formula  theory  remark  reaction energy (each species adsorbed separately) [eV]
HCHO* → HCO* + H* on Ir(111)  r2SCAN+rVV10//rev-vdW-DF2  not checked against measurements  -0.71